Simulation summary

| Crystal | Theory | Remark | Ru-C bond length in the transition state (breaking bond) [angstrom] | Modulus of the imaginary harmonic frequency of the transition structure on a rigid slab [cm⁻¹] | Total net Bader charge of the adsorbed species in the TS geometry [e] | E_ZPE(TS) − E_ZPE(IS) [eV] |
|---|---|---|---|---|---|---|
| the reaction Ru(CH2CHCHCH)* → Ru* + CH2CHCHCH* on Ru(10-11) | rev-vdW-DF2 | the barrier may be too low, as DFT didn't follow the whole path | 2.93 | 106 | -0.68 | -0.04 |